Calculated properties

compound	space group	case	functional	remark	result
MgSc2O4	Cmce	-	HSE06	-	theoretical band gap 5.2 eV
ordered Ta0.5Nb0.5C	P-6m2	at 20 GPa	r2SCAN	-	lattice constant a 3.046 Å; lattice constant c 5.260 Å; density 11.70 g/cm³; mean distance to the nearest neighbour 2.195 Å; shortest distance from Nb to its first shell of neighbours 2.198 Å; longest distance from Nb to its first shell of neighbours 2.198 Å
MgZn4STe4	I-4m2	+1.5% uniaxial strain parallel to [110]	r2SCAN	-	mean electron effective mass 0.15 electron masses
ZnCd4S4Se	P1	-1.5% uniaxial strain along [010]	Stillinger-Weber (force field)	-	energy relative to the unstrained cell 1.662 meV/atom; uniaxial stress, positive in tension -1.464 GPa
PdAg2O	Cmcm	-	MACE-MPA-0 (machine-learned potential)	-	volume 15 Å³ per atom
Ca2NiGe2	C2/m	-	LDA	-	density of states within about 0.2 eV of the Fermi level 0.511 states/eV per atom
Ag4CuAuNb2Te8	I-4m2	-	PBEsol	-	volume 30 Å³ per atom
KInMo2O8	P-3m1	-	r2SCAN	-	theoretical smallest direct gap 4.564 eV
Fe7Ni2	P-31m	-	MACE-MPA-0 (machine-learned potential)	-	elastic constant C44 31.26 GPa; Poisson's ratio (Hill average) 0.394; longitudinal speed of sound in a polycrystal 4.621 km/s; transverse speed of sound in a polycrystal 1.935 km/s; elastic Debye temperature 287.0 K
hexagonal dilithium peroxide	P63/mmc	+1.5% strain along the [1-100] axis, no transverse cell relaxation	GLLB-SC	-	mean electron effective mass 1.02 electron masses
ZrNi2Si2	I4/mmm	under biaxial strain of +2% in the (100) plane, other dimensions fixed	HSE06	-	density of states within about 0.2 eV of the Fermi level 0.375 states/eV per atom; energy relative to the unstrained cell 13.96 meV/atom; mean in-plane stress, positive in tension 7.870 GPa
Cs2KMoBrCl5	I4mm	-	DD-r2SCANH	-	largest spin moment on one atom 2.582 μB
CH4N2O	P4/nmm	-	SevenNet-0+D3(BJ) (machine-learned potential)	-	volume 9 Å³ per atom
NiAl4	I4/m	-1.2% biaxial strain in the (001) plane	r2SCAN	-	lattice constant a 6.026 Å; lattice constant c 3.867 Å; density 3.940 g/cm³; mean distance to the nearest neighbour 2.650 Å; shortest distance from Al to its first shell of neighbours 2.647 Å; longest distance from Al to its first shell of neighbours 2.769 Å
C12H12N2Se2	P-1	at 3 GPa	HISS+SOC	-	theoretical smallest direct gap 3.238 eV
Ge7Se6Te	C2/m	-	HSE06	doubtful: it includes the strain energy of another functional's geometry	formation energy -0.1 eV per atom
Mn5FePt2Ni8	P-1	-2% (001) biaxial strain	HSEsol	-	theoretical band gap 0.0 eV
Mn6Te5S	R3	+1.6% uniaxial strain parallel to [11-20]	PBEsol	-	volume 20 Å³ per atom
ZrSi5C3Ge3	P3m1	-	LDA	doubtful: it includes the strain energy of another functional's geometry	formation energy 0.2 eV per atom
Al8P5As3	Amm2	-	PBEsol	-	bulk modulus 81 GPa
Co4Ni3Ir	P2/m	-	vdW-DF2	doubtful: it includes the strain energy of another functional's geometry	formation energy 0.1 eV per atom
CuBiTe3	Cmc21	-	vdW-DF3-opt2	-	theoretical smallest direct gap 0.340 eV
calcium fluoride hydride (CaHF)	F-43m	-	SCAN+rVV10	-	onset of strong absorption (10 per μm) 5.483 eV; reflectance at 589 nm 6.478 %; refractive index at 589 nm 1.683; extinction coefficient at 589 nm 0.000; refractive index at 193 nm 1.677; extinction coefficient at 193 nm 0.688
cerium disilicide (CeSi2)	I41/amd	-	PBEsol	-	density of states within about 0.2 eV of the Fermi level 1.594 states/eV per atom